DFT results

According to r2SCAN+rVV10, a neutral In vacancy in AgInSeS [I212121] has a change in net magnetic moment per vacancy of 0.00 Bohr magnetons.
According to r2SCAN, a neutral V(Y) center in intermetallic Y2Co2Cu [Immm, no. 71] has a change in net magnetic moment per vacancy of 0.46 Bohr magnetons.
At the r2SCAN+rVV10 level, a neutral V(S) center in ZrAsS [Immm, no. 71] shows a change in net magnetic moment per vacancy of 0.00 Bohr magnetons.
At the r2SCAN level, a neutral In vacancy in ScAgIn2 [P4/mmm] shows a change in net magnetic moment per vacancy of 0.00 Bohr magnetons.
According to r2SCAN+U, a neutral V(O) center in sodium cobalt oxide Na4CoO3 [Cc, no. 9] has a change in net magnetic moment per vacancy of 0.00 Bohr magnetons.
At the r2SCAN+U level, a neutral V(Ni) center in Ni5ZrO4(BO3)2 [Pnma, no. 62] shows a change in net magnetic moment per vacancy of 4 Bohr magnetons.
At the r2SCAN level, a neutral V(Ti) center in Ti4ON3 [Pm-3m, no. 221] shows a change in net magnetic moment per vacancy of 0.00 Bohr magnetons.
According to r2SCAN, a neutral v(O) center in VSbO4 [Pnna, no. 52] has a change in net magnetic moment per vacancy of 0.00 Bohr magnetons.
At the r2SCAN level, a neutral N vacancy in Sc2Hf3N4 [P-3m1] shows a change in net magnetic moment per vacancy of 0.00 Bohr magnetons.
At the r2SCAN level, a neutral V(N) center in scandium hafnium nitride ScHf5N6 [C2/m, no. 12] shows a change in net magnetic moment per vacancy of 0.00 Bohr magnetons.
According to r2SCAN+U, a neutral V(Mn) center in Mn4OF6 [P42/nmc, no. 137] has a change in net magnetic moment per vacancy of 3 Bohr magnetons.
According to r2SCAN, a neutral O vacancy in TiSnO4 [P-421m] has a change in net magnetic moment per vacancy of 0.00 Bohr magnetons.
At the r2SCAN level, a neutral O vacancy in AgO [P21/c] shows a change in net magnetic moment per vacancy of 0.00 Bohr magnetons.
According to r2SCAN+rVV10, a neutral V(Cd) center in cadmium aluminum telluride Cd5Al2Te8 [I-4m2, no. 119] has a change in net magnetic moment per vacancy of 0.00 Bohr magnetons.
At the r2SCAN+rVV10 level, a neutral V(Mo) center in magnesium molybdenum sulfide MgMo3S4 [P-1, no. 2] shows a change in net magnetic moment per vacancy of 0.00 Bohr magnetons.
According to HSE06+D3, a neutral V(S) center in bismuth tin sulfide Bi2SnS4 [R-3m, no. 166] has a change in net magnetic moment per vacancy of 0.00 Bohr magnetons.
At the r2SCAN level, a neutral N vacancy in AgHf4N3 [R-3m] shows a change in net magnetic moment per vacancy of 0.00 Bohr magnetons.
At the r2SCAN level, a neutral V(O) center in magnesium titanium oxide Mg6TiO8 [Fm-3m, no. 225] shows a change in net magnetic moment per vacancy of 0.00 Bohr magnetons.
According to r2SCAN, a neutral V(Zn) center in intermetallic LiAu5Zn2 [Pbam, no. 55] has a change in net magnetic moment per vacancy of 0.00 Bohr magnetons.
At the r2SCAN level, a neutral V(N) center in sodium iron nitride NaFeN [P63mc, no. 186] shows a change in net magnetic moment per vacancy of 1 Bohr magnetons.
According to r2SCAN, a neutral V(N) center in lanthanum copper nitride La3CuN3 [P4/mmm, no. 123] has a change in net magnetic moment per vacancy of 0.00 Bohr magnetons.
At the r2SCAN level, a neutral v(V) center in V2SiO5 [Fddd, no. 70] shows a change in net magnetic moment per vacancy of 0.97 Bohr magnetons.
According to r2SCAN, a neutral V(O) center in PbAs2O6 [P-31m, no. 162] has a change in net magnetic moment per vacancy of 0.00 Bohr magnetons.
At the r2SCAN level, a neutral V(N) center in niobium nitride Nb3N2 [Immm, no. 71] shows a change in net magnetic moment per vacancy of 0.00 Bohr magnetons.